DFT-r2SCAN predicts that Co4Pt (space group I4/m, No. 87) has a highest magnetic moment on any atom of 2.04 μ_B, a net magnetization of 1.58 T, an absolute value of the spin polarization at EF of 73 % and a magnetic energy difference ΔE = E_other − EFM (lowest-energy other order) of 102 meV per magnetic atom.

DFT-r2SCAN gives a (13-4)-oriented surface of Al7Cd8InSb8Te8 (space group P1, No. 1) a γ_surf of 0.41 J/m².